Calculated properties

We ran SevenNet-l3i5 (machine-learned potential) on a (11-20)-oriented surface of Pb$_{2}$SSe (R-3m) (6.4 Å film) and found that its surface energy per unit area is 0.5 J m⁻².